{"compound": "Fe3(PO4)2·8H2O", "space_group": "C2/m", "system": "(20-1) slab, terminated by 2 H, with 2 O, 2 H, 2 O and P beneath", "method": "r2SCAN+U+rVV10", "empty surface states below conduction bottom [eV]": 0.13, "tensile surface stress averaged over directions [N/m]": 0.7}